First-principles data

crystal & space group & case & functional & remark & result \\
\hline
N-Nb$_2$O$_5$ & - & biaxially strained by -2% in the (001) plane & r²SCAN & - & energy relative to the unstrained structure 14.16 meV per atom; direction-averaged in-plane stress σ$_{ip}$ (positive for tension) -7.993 GPa \\
Cu3 Ni5 & No. 65 & - & MACE-MPA-0 (machine-learned potential) & - & wavenumber of the lowest-lying optical phonon at the Brillouin zone centre (negative if imaginary) 124.4 cm-1 \\
ordered Ca$_2$Sn$_{0.5}$Si$_{0.5}$O$_4$ & No. 65 & keeping the Ca$_4$SiGeO$_8$ lattice & HSE06 & doubtful: two programs disagree under PBEsol & theoretical minimum direct energy gap 6.058 eV \\
AsS3F & Pc & - & PBEsol+D3(BJ) & doubtful & electron effective mass 1.03 m0 \\
MoP2 & Cmc21 & +0.8% biaxial strain in the (001) plane & SG4 & - & N(E) within ~0.2 eV of E$_F$ 0.173 states/eV per atom; energy relative to the unstrained structure 2.138 meV per atom; direction-averaged in-plane stress σ$_{ip}$ (positive for tension) 3.112 GPa \\
Cu1 Ga2 Mn1 Rh4 & No. 123 & - & PBEsol & - & ΔE$_f$ -0.4 eV atom⁻¹ \\
C1 Se2 & No. 62 & - & HSE06+D3 & - & mass per unit volume 2.822 g/cm3; average nearest-neighbour interatomic distance 1.688 Å; lattice parameter a 9.263 Å; cell length b 7.139 Å; cell length c 6.049 Å; mean radius of the first coordination shell around the selenium site 1.688 Å \\
Al2 F8 Hf1 & No. 12 & biaxially strained by -1% in the (010) plane & GLLB-SC & doubtful & m$_h$* (harmonic average over directions) 3.553 m0 \\
YGe3 & Cmcm & -1% biaxial strain in the (100) plane & HSE06 & - & volume 20 Å^3/atom \\
Ba1 Cr1 Ni1 O5 Y1 & No. 99 & - & PET-OMat-S (machine-learned potential) & - & bulk modulus B$_0$ 131 GPa \\
Au9CuAg2 & Cmmm & at 8 GPa & HSE06 & - & theoretical band gap 0.0 eV \\
Bi1 C3 Lu1 N6 & No. 146 & biaxially strained by +1% in the (0001) plane & PET-OMat-S (machine-learned potential) & - & volume 17 Å^3/atom \\
WAlCu & I4mm & - & PET-OMat-S (machine-learned potential) & - & polycrystalline shear modulus in the Voigt-Reuss-Hill approximation 67.14 GPa; polycrystalline Young's modulus (Hill) 178.2 GPa; elastic stiffness c11 335.2 GPa; elastic stiffness c12 70.67 GPa; elastic stiffness c13 142.8 GPa; elastic stiffness c33 189.4 GPa \\
Zr6GeSb & Pm-3 & - & r²SCAN & - & ΔE$_f$ -0.4 eV atom⁻¹ \\
Ge1 Mn2 Si1 Y1 & No. 107 & - & PBEsol+DMFT & - & theoretical band gap 0.0 eV \\
ordered Si$_{0.5}$Sn$_{0.5}$ & No. 82 & +1.6% biaxial strain in (001), no Poisson relaxation & GW (G0W0 from HSE06) & - & theoretical band gap 1.0 eV \\